| compound | symmetry | case | method | remark | result |
|---|---|---|---|---|---|
| MoSi2 | I4/mmm | Sn on Si's site | PBEsol + defect scattering theory | not checked against measurements; only the initial slope, as a whole at.% may add far less; may not be converged with the cell's size | residual resistivity in the dilute limit (averaged over directions) 1.81 μΩ cm per at.% |
| Al3Ni2 | P-3m1, No. 164 | titanium incorporated on the nickel sublattice | r²SCAN + defect scattering theory | not checked against measurements | residual resistivity in the dilute limit (averaged over directions) 50.0 μΩ cm per at.%; residual resistivity in the dilute limit (along a) 40.5 μΩ cm per at.%; residual resistivity in the dilute limit (along c) 69.1 μΩ cm per at.% |
| Nb | Im-3m, No. 229 | off-center H on Nb's site | RPBE + defect scattering theory | - | residual resistivity in the dilute limit 4.91 μΩ cm per at.% |
| Ni2Si | Pnma, No. 62 | titanium incorporated on the nickel sublattice, 4c Ni position, closest atom Si at 2.29 Å | RPBE + defect scattering theory | not checked against measurements | residual resistivity in the dilute limit (averaged over directions) 43.5 μΩ cm per at.% |
| TiSi2 | Fddd, No. 70 | nitrogen in an interstitial position, a shortest, b intermediate, c longest | LAK + defect scattering theory | not checked against measurements | residual resistivity in the dilute limit (averaged over directions) 13.3 μΩ cm per at.% |
| W | Im-3m, No. 229 | substitutional vanadium dopant | RPBE + defect scattering theory | spin-orbit coupling would change it | residual resistivity in the dilute limit 0.159 μΩ cm per at.% |
| WSi2 | I4/mmm, No. 139 | cobalt incorporated on the tungsten sublattice | r²SCAN + defect scattering theory | not checked against measurements; only the initial slope, as a whole at.% may add far less; may not be converged with the cell's size; it's magnetic in only some functionals | residual resistivity in the dilute limit (averaged over directions) 62.8 μΩ cm per at.%; residual resistivity in the dilute limit (along a) 83.9 μΩ cm per at.%; residual resistivity in the dilute limit (along c) 20.8 μΩ cm per at.% |
| IrSi | Pnma, No. 62 | iridium vacancy | RPBE + defect scattering theory | not checked against measurements; the crystal distorts easily, so it may depend on the cell; only the initial slope, as a whole at.% may add far less; may depend on the cell's size; may not be converged with the cell's size | residual resistivity in the dilute limit (averaged over directions) 76.7 μΩ cm per at.% |
| Al2Cu | I4/mcm, No. 140 | off-center Cl on Al's site | RPBE + defect scattering theory | not checked against measurements | residual resistivity in the dilute limit (averaged over directions) 12.9 μΩ cm per at.% |
| AlHf | Cmcm, No. 63 | nitrogen in an interstitial position | r²SCAN + defect scattering theory | not checked against measurements | residual resistivity in the dilute limit (averaged over directions) 16.2 μΩ cm per at.%; residual resistivity in the dilute limit (along a) 8.96 μΩ cm per at.%; residual resistivity in the dilute limit (along b) 21.5 μΩ cm per at.%; residual resistivity in the dilute limit (along c) 17.9 μΩ cm per at.% |
| Ir | Fm-3m | interstitial F | r²SCAN + defect scattering theory | - | residual resistivity in the dilute limit 5.27 μΩ cm per at.% |
| CoSi | P213 | Ti on Si's site | PBEsol + defect scattering theory | not checked against measurements; only the initial slope, as a whole at.% may add far less | residual resistivity in the dilute limit 48.7 μΩ cm per at.% |
| ZrSi2 | Cmcm | off-center P on Zr's site | LAK + defect scattering theory | not checked against measurements | residual resistivity in the dilute limit (averaged over directions) 34.1 μΩ cm per at.% |
| NbSi2 | P6_222, No. 180 | aluminum incorporated on the niobium sublattice | r²SCAN + defect scattering theory | not checked against measurements | residual resistivity in the dilute limit (averaged over directions) 62.8 μΩ cm per at.%; residual resistivity in the dilute limit (along a) 80.3 μΩ cm per at.%; residual resistivity in the dilute limit (along c) 27.8 μΩ cm per at.% |
| Ru2Al3 | I4/mmm | off-center F on Al's site, the 4e Al site | r²SCAN + defect scattering theory | not checked against measurements | residual resistivity in the dilute limit (averaged over directions) 48.5 μΩ cm per at.%; residual resistivity in the dilute limit (along a) 20.3 μΩ cm per at.%; residual resistivity in the dilute limit (along c) 105 μΩ cm per at.% |
| RuSi | Pm-3m, No. 221 | off-center C on Si's site | LAK + defect scattering theory | not checked against measurements | residual resistivity in the dilute limit 9.62 μΩ cm per at.% |